orthorhombic La2Ga4Al3 [Cmce, #64] was studied in DFT (r2SCAN), where its colour CIELAB (L*) equals 85, its colour CIELAB (a*) equals -1, its colour CIELAB (b*) equals 1 and its colour CIELAB (C*) equals 2.

Ag3O [P-31m] was studied in DFT (r2SCAN), where its colour CIELAB (L*) equals 69, its colour CIELAB (a*) equals 0.00, its colour CIELAB (b*) equals -4 and its colour CIELAB (C*) equals 4.

tetragonal MgAg5Ga [P4/mmm, #123] was studied in DFT (r2SCAN), where its colour CIELAB (L*) equals 93, its colour CIELAB (a*) equals -1, its colour CIELAB (b*) equals 8 and its colour CIELAB (C*) equals 8.

Within DFT (r2SCAN), tetragonal Mg3Ag5 [P4/mmm, #123] is found to have a colour CIELAB (L*) of 92, a colour CIELAB (a*) of 3, a colour CIELAB (b*) of 12 and a colour CIELAB (C*) of 12.